{"compound": "Hf2Au6Zn", "space_group": "#12", "method": "r2SCAN", "absorption of a small sphere in water (400 to 700 nm) [μm²/μm³]": 14, "absorption of a small sphere in water (700 to 1350 nm) [μm²/μm³]": 5.9}
{"compound": "Li4CrW2SbO12", "space_group": "P1", "method": "r2SCAN+U", "largest spin moment within a sphere [μB]": 2.37}